* monoclinic hafnia, Hf-site Ni (Ni_{Hf}), charge +1, spin 1/2, about C1 symmetry, nucleus: Hf with 7 O at 2.04 to 2.37 Å, 2.37 Å from the atom with the most spin: r2SCAN on HSE06 geometries (remark: hardly checked against measurements for such a metal; a lower, rearranged state exists; the ground state is unsure; the isotropic part lacks core polarization) A_iso(¹⁷⁷Hf) -11.3 MHz, ¹⁷⁷Hf anisotropic hyperfine parameter b (A∥ = a + 2b) -0.48 MHz